Simulation summary

Q: What does LDA give for Pt$_{Pb}$ in rock-salt PbTe (No. 225) (1 in 16) (remark: doubtful)?
A: The net spin magnetic moment per cell is 0.478 Bohr magnetons and the largest on-site spin moment is 0.105 Bohr magnetons.

Q: What does r2SCAN+rVV10 give for P$_{Se}$ in monoclinic Cd$_{2}$Cs$_{2}$OSe$_{2}$ (No. 12) (1 in 8)?
A: The net spin magnetic moment per cell is 1 Bohr magnetons and the largest on-site spin moment is 0.434 Bohr magnetons.